First-principles data

Compound  Symmetry  Case  Theory  EA [eV]
(0001) GaInO3 surface  R-3, #148  4.7 Å film  DFT-LDA  4.25